{"compound": "a 5-atom Al cluster on α-cristobalite SiO2(101) with 2.4 OSiMe3 and 2.4 OH per nm²", "system": "unreacted with the surface", "method": "GGA-PBEsol", "remark": "the same calculation in r2SCAN+rVV10 missed its lab check; may include a change of the surface itself; an atom lies within the surface; rests on an intact structure that is metastable against reacting with the surface; the flat form isn't level", "energy change on going from the flat-lying to the heaped or upright form [eV]": -0.29}
{"compound": "the reaction MoF5* + Si* → MoF4* + SiF* on Si-terminated Mo5Si3(110)", "method": "optB88-vdW//rev-vdW-DF2", "remark": "this method puts whole depositions too far uphill", "ΔE_rxn (species adsorbed separately) [eV]": -0.71}